According to r2SCAN+U, Ca1 F8 Na2 W1 (Pmmm) has a formation energy per atom of -3.22 eV per atom.

At the r2SCAN+rVV10 level, C24H26N4 (P-1) shows a volume per atom of 9.0 Å^3/atom.

At the DFT (r2SCAN) level, Mn1 N1 (P-1) shows a conduction-band effective mass at 5° from the a axis of 0.29 m₀, an effective mass of electrons at an angle of 18° to the normal of the ab plane of 1.5 m₀ and an electron effective mass m* along a direction tilted 22° from the reciprocal axis b* of 3.7 m₀.

According to hybrid DFT (HSE06), K2Li2PbO4 (C2/m) has a calculated smallest direct band-gap energy Eg,dir of 3.20 eV, a calculated Eg (with SOC) of 3.03 eV and a calculated lowest direct bandgap including spin-orbit interaction of 3.20 eV.

According to DFT (r2SCAN), Pd4InSi (Pnma) has a volume per atom of 15.7 Å^3/atom.

At the DFT (r2SCAN) level, Ag1 Al1 Ca1 Zn1 (F-43m) shows a colour parameter L* of 89, an a* (CIELAB colour) of 1, a b* (CIELAB color) of 9 and a C* (CIELAB color) of 9.

According to DFT (r2SCAN), La5Gd3O12 (P1) has an average Bader volume per La atom of 19.8 Å³, an average Bader volume per Gd atom of 15.8 Å³ and an average Bader volume per O atom of 16.7 Å³.

At the DFT (r2SCAN) level, TiPd12Sb3 (P4/mmm) shows a N(EF) of 0.65 per eV per atom.